First-principles data

When a-Sb–Te–Se (40 at.% Sb, 26 at.% Te and 34 at.% Se) is calculated with r2SCAN+rVV10 (remark: a learned potential made the glass; this method failed its lab check; its conductivities tend to be low), the Allen-Feldman thermal conductivity at 100 K is 0.160 W m⁻¹ K⁻¹, the Allen-Feldman thermal conductivity at 150 K is 0.169 W m⁻¹ K⁻¹, the Allen-Feldman thermal conductivity at 200 K is 0.173 W m⁻¹ K⁻¹, the Allen-Feldman thermal conductivity at 250 K is 0.175 W m⁻¹ K⁻¹, the Allen-Feldman thermal conductivity at 400 K is 0.177 W m⁻¹ K⁻¹ and the Allen-Feldman thermal conductivity at 500 K is 0.177 W m⁻¹ K⁻¹.

We ran r2SCAN+rVV10 on a-Ge–As–Te (27 at.% Ge, 36 at.% As and 37 at.% Te) (remark: a learned potential made the glass; this method failed its lab check; its conductivities tend to be low) and found that its Allen-Feldman thermal conductivity at 600 K is 0.151 W m⁻¹ K⁻¹.

When amorphous aluminum boron oxide (B/(Al+B) = 0.2) is calculated with r2SCAN+rVV10 (remark: a learned potential made the glass; this method failed its lab check; its conductivities tend to be low), the Allen-Feldman thermal conductivity at 600 K is 1.69 W m⁻¹ K⁻¹.

When non-crystalline Si10C58H32 (at.%, 2.470 g/cm3) is calculated with r2SCAN+rVV10 (remark: a learned potential made the glass; the glass is under strong stress; this method failed its lab check; its conductivities tend to be low), the Allen-Feldman thermal conductivity at 100 K is 0.393 W m⁻¹ K⁻¹, the Allen-Feldman thermal conductivity at 150 K is 0.648 W m⁻¹ K⁻¹, the Allen-Feldman thermal conductivity at 200 K is 0.863 W m⁻¹ K⁻¹, the Allen-Feldman thermal conductivity at 250 K is 1.04 W m⁻¹ K⁻¹, the Allen-Feldman thermal conductivity at 400 K is 1.38 W m⁻¹ K⁻¹ and the Allen-Feldman thermal conductivity at 500 K is 1.51 W m⁻¹ K⁻¹.

When a-SiCNH (atomic ratio Si:C:N:H = 26:45:7:22, density 2.226 g/cm³) is calculated with r2SCAN+rVV10 (remark: a learned potential made the glass; this method failed its lab check; its conductivities tend to be low), the Allen-Feldman thermal conductivity at 100 K is 0.383 W m⁻¹ K⁻¹, the Allen-Feldman thermal conductivity at 150 K is 0.593 W m⁻¹ K⁻¹, the Allen-Feldman thermal conductivity at 200 K is 0.746 W m⁻¹ K⁻¹, the Allen-Feldman thermal conductivity at 250 K is 0.854 W m⁻¹ K⁻¹, the Allen-Feldman thermal conductivity at 400 K is 1.03 W m⁻¹ K⁻¹ and the Allen-Feldman thermal conductivity at 500 K is 1.09 W m⁻¹ K⁻¹.

When a-Al-Si-Hf-O-N (cation ratio Al:Si:Hf = 42:36:22, N/(N+O) = 0.21) is calculated with r2SCAN+rVV10 (remark: a learned potential made the glass; this method failed its lab check; its conductivities tend to be low), the Allen-Feldman thermal conductivity at 600 K is 1.12 W m⁻¹ K⁻¹.

We ran r2SCAN+rVV10 on amorphous Si56H29N15 at 2.368 g/cm³ (remark: a learned potential made the glass; this method failed its lab check; its conductivities tend to be low) and found that its Allen-Feldman thermal conductivity at 600 K is 0.727 W m⁻¹ K⁻¹.

We ran r2SCAN+rVV10 on amorphous silicon-carbon (42 at.% Si and 58 at.% C, density 2.582 g/cm³) (remark: a learned potential made the glass; this method failed its lab check; its conductivities tend to be low) and found that its Allen-Feldman thermal conductivity at 100 K is 0.496 W m⁻¹ K⁻¹, its Allen-Feldman thermal conductivity at 150 K is 0.786 W m⁻¹ K⁻¹, its Allen-Feldman thermal conductivity at 200 K is 0.990 W m⁻¹ K⁻¹, its Allen-Feldman thermal conductivity at 250 K is 1.13 W m⁻¹ K⁻¹, its Allen-Feldman thermal conductivity at 400 K is 1.34 W m⁻¹ K⁻¹ and its Allen-Feldman thermal conductivity at 500 K is 1.40 W m⁻¹ K⁻¹.

When amorphous Ge12Sb11Te72Se5 is calculated with r2SCAN+rVV10 (remark: a learned potential made the glass; this method failed its lab check; its conductivities tend to be low), the Allen-Feldman thermal conductivity at 100 K is 0.132 W m⁻¹ K⁻¹, the Allen-Feldman thermal conductivity at 150 K is 0.136 W m⁻¹ K⁻¹, the Allen-Feldman thermal conductivity at 200 K is 0.138 W m⁻¹ K⁻¹, the Allen-Feldman thermal conductivity at 250 K is 0.138 W m⁻¹ K⁻¹, the Allen-Feldman thermal conductivity at 400 K is 0.139 W m⁻¹ K⁻¹ and the Allen-Feldman thermal conductivity at 500 K is 0.139 W m⁻¹ K⁻¹.

When amorphous silicon-selenium (40 at.% Si and 60 at.% Se) is calculated with r2SCAN+rVV10 (remark: a learned potential made the glass; this method failed its lab check; its conductivities tend to be low), the Allen-Feldman thermal conductivity at 600 K is 0.187 W m⁻¹ K⁻¹.

We ran r2SCAN+rVV10 on amorphous Sb49In19Te32 (remark: a learned potential made the glass; this method failed its lab check; its conductivities tend to be low) and found that its Allen-Feldman thermal conductivity at 100 K is 0.159 W m⁻¹ K⁻¹, its Allen-Feldman thermal conductivity at 150 K is 0.166 W m⁻¹ K⁻¹, its Allen-Feldman thermal conductivity at 200 K is 0.168 W m⁻¹ K⁻¹, its Allen-Feldman thermal conductivity at 250 K is 0.169 W m⁻¹ K⁻¹, its Allen-Feldman thermal conductivity at 400 K is 0.170 W m⁻¹ K⁻¹ and its Allen-Feldman thermal conductivity at 500 K is 0.171 W m⁻¹ K⁻¹.

When amorphous Si93Zr7 oxide is calculated with r2SCAN+rVV10 (remark: a learned potential made the glass; this method failed its lab check; its conductivities tend to be low), the Allen-Feldman thermal conductivity at 600 K is 1.05 W m⁻¹ K⁻¹.

When amorphous Ge39Te61 is calculated with r2SCAN+rVV10 (remark: a learned potential made the glass; this method failed its lab check; its conductivities tend to be low), the Allen-Feldman thermal conductivity at 600 K is 0.156 W m⁻¹ K⁻¹.

When amorphous indium tin oxide (In0.5Sn0.5O1.75) is calculated with r2SCAN+rVV10 (remark: a learned potential made the glass; this method failed its lab check; its conductivities tend to be low), the Allen-Feldman thermal conductivity at 100 K is 0.439 W m⁻¹ K⁻¹, the Allen-Feldman thermal conductivity at 150 K is 0.582 W m⁻¹ K⁻¹, the Allen-Feldman thermal conductivity at 200 K is 0.682 W m⁻¹ K⁻¹, the Allen-Feldman thermal conductivity at 250 K is 0.751 W m⁻¹ K⁻¹, the Allen-Feldman thermal conductivity at 400 K is 0.859 W m⁻¹ K⁻¹ and the Allen-Feldman thermal conductivity at 500 K is 0.891 W m⁻¹ K⁻¹.

When a-Ga-In-O (cation ratio Ga:In = 66:34) is calculated with r2SCAN+rVV10 (remark: a learned potential made the glass; this method failed its lab check; its conductivities tend to be low), the Allen-Feldman thermal conductivity at 100 K is 0.468 W m⁻¹ K⁻¹, the Allen-Feldman thermal conductivity at 150 K is 0.615 W m⁻¹ K⁻¹, the Allen-Feldman thermal conductivity at 200 K is 0.714 W m⁻¹ K⁻¹, the Allen-Feldman thermal conductivity at 250 K is 0.782 W m⁻¹ K⁻¹, the Allen-Feldman thermal conductivity at 400 K is 0.888 W m⁻¹ K⁻¹ and the Allen-Feldman thermal conductivity at 500 K is 0.921 W m⁻¹ K⁻¹.

When a-SiH (atomic ratio Si:H = 66:34, density 2.067 g/cm³) is calculated with r2SCAN+rVV10 (remark: a learned potential made the glass; this method failed its lab check; its conductivities tend to be low), the Allen-Feldman thermal conductivity at 600 K is 0.578 W m⁻¹ K⁻¹.

We ran r2SCAN+rVV10 on a-As–Te–Se (49 at.% As, 40 at.% Te and 11 at.% Se) (remark: a learned potential made the glass; this method failed its lab check; its conductivities tend to be low) and found that its Allen-Feldman thermal conductivity at 600 K is 0.137 W m⁻¹ K⁻¹.

When a-Hf-Al-Zr-La-O-N (cation ratio Hf:Al:Zr:La = 50:26:15:9, N/(N+O) = 0.31) is calculated with r2SCAN+rVV10 (remark: a learned potential made the glass; this method failed its lab check; its conductivities tend to be low), the Allen-Feldman thermal conductivity at 600 K is 0.939 W m⁻¹ K⁻¹.

When a-Si-Mg-O-N (cation ratio Si:Mg = 70:30, N/(N+O) = 0.6) is calculated with r2SCAN+rVV10 (remark: a learned potential made the glass; this method failed its lab check; its conductivities tend to be low), the Allen-Feldman thermal conductivity at 100 K is 0.498 W m⁻¹ K⁻¹, the Allen-Feldman thermal conductivity at 150 K is 0.776 W m⁻¹ K⁻¹, the Allen-Feldman thermal conductivity at 200 K is 0.981 W m⁻¹ K⁻¹, the Allen-Feldman thermal conductivity at 250 K is 1.13 W m⁻¹ K⁻¹, the Allen-Feldman thermal conductivity at 400 K is 1.39 W m⁻¹ K⁻¹ and the Allen-Feldman thermal conductivity at 500 K is 1.47 W m⁻¹ K⁻¹.

We ran r2SCAN+rVV10 on a-Zr0.53La0.23Hf0.12Ti0.12Ox (remark: a learned potential made the glass; this method failed its lab check; its conductivities tend to be low) and found that its Allen-Feldman thermal conductivity at 100 K is 0.440 W m⁻¹ K⁻¹, its Allen-Feldman thermal conductivity at 150 K is 0.616 W m⁻¹ K⁻¹, its Allen-Feldman thermal conductivity at 200 K is 0.742 W m⁻¹ K⁻¹, its Allen-Feldman thermal conductivity at 250 K is 0.831 W m⁻¹ K⁻¹, its Allen-Feldman thermal conductivity at 400 K is 0.970 W m⁻¹ K⁻¹ and its Allen-Feldman thermal conductivity at 500 K is 1.01 W m⁻¹ K⁻¹.

We ran r2SCAN+rVV10 on a-In–Te–Se (7 at.% In, 24 at.% Te and 69 at.% Se) (remark: a learned potential made the glass; this method failed its lab check; its conductivities tend to be low) and found that its Allen-Feldman thermal conductivity at 100 K is 0.128 W m⁻¹ K⁻¹, its Allen-Feldman thermal conductivity at 150 K is 0.134 W m⁻¹ K⁻¹, its Allen-Feldman thermal conductivity at 200 K is 0.136 W m⁻¹ K⁻¹, its Allen-Feldman thermal conductivity at 250 K is 0.137 W m⁻¹ K⁻¹, its Allen-Feldman thermal conductivity at 400 K is 0.138 W m⁻¹ K⁻¹ and its Allen-Feldman thermal conductivity at 500 K is 0.138 W m⁻¹ K⁻¹.

We ran r2SCAN+rVV10 on amorphous In62Hf30Sn8 oxide (remark: a learned potential made the glass; this method failed its lab check; its conductivities tend to be low) and found that its Allen-Feldman thermal conductivity at 100 K is 0.443 W m⁻¹ K⁻¹, its Allen-Feldman thermal conductivity at 150 K is 0.593 W m⁻¹ K⁻¹, its Allen-Feldman thermal conductivity at 200 K is 0.700 W m⁻¹ K⁻¹, its Allen-Feldman thermal conductivity at 250 K is 0.774 W m⁻¹ K⁻¹, its Allen-Feldman thermal conductivity at 400 K is 0.888 W m⁻¹ K⁻¹ and its Allen-Feldman thermal conductivity at 500 K is 0.921 W m⁻¹ K⁻¹.

We ran r2SCAN+rVV10 on a-Si-Al-O-N (cation ratio Si:Al = 65:35, N/(N+O) = 0.22) (remark: a learned potential made the glass; this method failed its lab check; its conductivities tend to be low) and found that its Allen-Feldman thermal conductivity at 600 K is 1.38 W m⁻¹ K⁻¹.

When a-HfTiOx (Hf:Ti = 65:35) is calculated with r2SCAN+rVV10 (remark: a learned potential made the glass; this method failed its lab check; its conductivities tend to be low), the Allen-Feldman thermal conductivity at 100 K is 0.403 W m⁻¹ K⁻¹, the Allen-Feldman thermal conductivity at 150 K is 0.580 W m⁻¹ K⁻¹, the Allen-Feldman thermal conductivity at 200 K is 0.719 W m⁻¹ K⁻¹, the Allen-Feldman thermal conductivity at 250 K is 0.822 W m⁻¹ K⁻¹, the Allen-Feldman thermal conductivity at 400 K is 0.993 W m⁻¹ K⁻¹ and the Allen-Feldman thermal conductivity at 500 K is 1.05 W m⁻¹ K⁻¹.